Crystal	Symmetry	Case	Functional	Remark	Result
Au4Cu	I4/mmm	-	DFT (PBEsol)	without LO-TO splitting	highest-frequency Γ mode without LO–TO splitting 201 cm^-1
Heusler CeCu2In(110) slab	-	t_film = 4.7 Å	LDA+SOC	doubtful: it includes the strain energy of another functional's geometry	specific surface energy 1.37 J/m^2
triclinic Zr2CrWTa4C8	P-1	-	r2SCAN meta-GGA	-	enthalpy of formation -0.62 eV per atom
cubic Y6In2C(111) slab	Fm-3m	t_film = 5.6 Å	HSE06 hybrid DFT	doubtful: it includes the strain energy of another functional's geometry	specific surface energy 1.05 J/m^2
orthorhombic BaHfSe3(001) slab	Cmcm	t_film = 5.2 Å	BEEF-vdW	doubtful: it includes the strain energy of another functional's geometry	specific surface energy 0.33 J/m^2
Au5Zn4Ge	P4/mmm	(110) surface, 6.8 Å film	optPBE-vdW	-	E_vac − EF 4.84 eV
orthorhombic disilicon dinitride oxide (Si2N2O)	Cmc2_1	In substituting for Si, 1 in every 16 substituted	r2SCAN meta-GGA	-	substitutional energy 6.36 eV
monoclinic Ta5Pt(100) slab	C2/m	t_film = 19.3 Å	r²SCAN+SOC	-	calculated electronic band gap 0.00 eV
tetragonal GeC3	P-4m2	-	DFT-LDA	-	shear modulus (VRH average) 258.4 GPa; modulus of elasticity (Hill average) 593.9 GPa; Poisson's ratio (Hill) 0.149; speed of sound (longitudinal, polycrystalline) 10.71 km/s; transverse elastic wave velocity in the polycrystal 6.878 km/s; Debye temperature from elastic wave velocities 1113 K
monoclinic AgSn2Sb3	Cc	neutral Sb-site vacancy (site 3 of 3), pure-element reservoirs, 36-atom supercell	HSE06 hybrid DFT	doubtful: it includes the strain energy of another functional's geometry	formation energy E_f 0.84 eV
tetragonal SrAu2ZnGa	I-4m2	neutral Ga antisite on the Au site, pure-element reservoirs, 25-atom supercell	HSE06 hybrid DFT	doubtful: it includes the strain energy of another functional's geometry	formation energy E_f 0.17 eV
tetragonal Sr2Cu(110) slab	I4/mmm	t_film = 8.0 Å	mBEEF	-	electronic DOS in a window of about ±0.2 eV centered on the Fermi energy 0.987 states/eV per atom